DFT results

formula  system  theory  remark  mean initial-state ΔEB(In 1s) for the 17 sites with In–O coordination number 5 (zero at the mean of all In sites) [eV]  mean initial-state ΔEB(In 1s) for the 27 sites with In–O coordination number 6 (zero at the mean of all In sites) [eV]  mean initial-state ΔEB(In 1s) for the 4 sites with In–O coordination number 7 (zero at the mean of all In sites) [eV]
amorphous ternary oxide containing indium and gallium in a mole ratio of 2 to 1  48 In atoms, undefected host, quenched structure no. 4  r2SCAN  not checked against measurements; a learned potential made the glass  -0.01  -0.02  0.15